Simulation summary

Within r2SCAN+U, double perovskite Lu2NiMnO6 is found to have a G of 96 GPa and an E-modulus of 248 GPa.

Within DFT (r2SCAN), the neutral selenium vacancy in stannite-type copper cadmium tin selenide is found to have a vacancy-induced change in total magnetic moment of 0.00 Bohr magnetons.

Within DFT (r2SCAN), an isolated Nb impurity in molybdenum triboride (space group R-3m) is found to have an enthalpy of solution of Nb substituting for Mo of -2.16 eV, an enthalpy of solution of Nb substituting for Mo at the solubility limit of 0.28 eV and a volume change per Nb atom substituting for Mo of 2.6 Å3.

Sc6Te2Se (space group C2/m) was studied in DFT (r2SCAN), where its net magnetic moment μ equals 0.00 μB per atom.

Co on Ga's site in CuAu-ordered InGaSb2 (space group P-4m2) was studied in r2SCAN+rVV10, against HSE06's band edges, where its acceptor CTL w.r.t. VBM equals 0.03 eV and its min(ET − EV, EC − ET) for the deepest defect level equals 0.03 eV.

Within r2SCAN+rVV10, the lanthanum molybdenum oxide La7Mo7O30 (space group R-3) (remark: the magnetic order is undecided) is found to have a net magnetic moment μ of 0.07 μB per atom.

the strontium lanthanum indium oxide SrLaInO4 (space group Pmc21) was studied in DFT (r2SCAN), where its volume per atom equals 15.2 Å^3/atom.

Within hybrid DFT (HSE06), the strontium zinc nitride Sr2ZnN2 (space group I4/mmm) is found to have a net magnetic moment μ of 0.00 μB per atom.

The (110) surface of Y8C3O2 (space group C2/m) was studied in DFT (r2SCAN), where its workfunction equals 3.09 eV.

Cu2HgSiSe3S (space group Pmn21) was studied in hybrid DFT (HSE06), where its computed Eg (direct) equals 1.24 eV and its computed electronic band gap Eg with SOC included equals 1.20 eV.

Within hybrid DFT (HSE06), the indium vanadium oxide In2VO5 (space group Pnma) is found to have an E_form of -1.99 eV/atom.

Within r2SCAN+rVV10, Li2Ag5Cd5 (space group P3m1) is found to have a bulk elastic modulus of 77 GPa.

Within r2SCAN+rVV10, Tl6Si2O7 (space group P-3) is found to have an E_form of -1.72 eV/atom.

Within r2SCAN+rVV10, the nickel tin sulfide NiSnS (space group Pca21) is found to have a net magnetic moment μ of 0.00 μB per atom.

CaMnGe2O6 (space group C2/c) was studied in r2SCAN+U, where its ρ equals 4.49 g/cm³ and its E_compound − E_competing phases equals -12 meV atom⁻¹.

Pd4Zn (space group R-3m) was studied in r2SCAN+rVV10, where its volume per atom equals 14.4 Å^3/atom.